Pd2Pt8Rh(100) slab [C2/m, no. 12], film thickness 6.8 Å; SevenNet-l3i5 (machine-learned potential); surface energy 1.29 J/m2
lanthanum indate(11-20) slab [P63/mmc, no. 194], film thickness 7.6 Å; MACE-MPA-0+D3(BJ) (machine-learned potential); surface energy 1.19 J/m2
N4TiZr3(100) slab [I4/mmm, no. 139], film thickness 4.5 Å; DFT-LDA (remark: doubtful: it includes the strain energy of another functional's geometry); surface energy 1.82 J/m2
BaBi4Mg2Sr(100) slab [I4mm, no. 107], film thickness 11.6 Å; r2SCAN meta-GGA; surface energy 0.63 J/m2